{"formula": "aqueous [PtCl2(OH)2]²⁻", "case": "square planar, singlet", "xc": "ωB97M-V/SMD//B3LYP-D4 with no outer waters", "HOMO energy level (E_HOMO) [eV]": -7.981, "E_LUMO (possibly a diffuse state) [eV]": 0.973, "gas-to-solution transfer energy (continuum solvent model) [kJ/mol]": -823.6, "dipole moment about the center of mass [D]": 2.25}
{"formula": "[Fe(C₃H₂O₄)₃]³⁻(aq)", "case": "octahedral, sextet, ligand bound by 6 carboxyl O; ligand, in any protonation state: malonate", "xc": "ωB97M-V/SMD//B3LYP-D4 with no outer waters", "HOMO energy level (E_HOMO) [eV]": -9.655, "E_LUMO (possibly a diffuse state) [eV]": -0.591, "gas-to-solution transfer energy (continuum solvent model) [kJ/mol]": -1382.4, "dipole moment about the center of mass [D]": 4.50}
{"formula": "aqueous [Zr(C6H5O)(OH)(H2O)6]²⁺", "case": "dodecahedral, singlet, ligand bound by 1 phenolic O; ligand, in any protonation state: phenolate", "xc": "ωB97M-V/SMD//B3LYP-D4 with no outer waters", "HOMO energy level (E_HOMO) [eV]": -8.618, "E_LUMO (possibly a diffuse state) [eV]": 0.400, "gas-to-solution transfer energy (continuum solvent model) [kJ/mol]": -890.0, "dipole moment about the center of mass [D]": 16.26}
{"formula": "aqueous [Fe(C2H4NO2)3]", "case": "distorted octahedral, sextet, ligand bound by 3 amine N and 3 carboxyl O; ligand, in any protonation state: glycinate", "xc": "ωB97M-V/SMD//B3LYP-D4 with no outer waters", "HOMO energy level (E_HOMO) [eV]": -9.846, "E_LUMO (possibly a diffuse state) [eV]": -0.972, "gas-to-solution transfer energy (continuum solvent model) [kJ/mol]": -226.7, "electric dipole moment (μ) [D]": 12.78}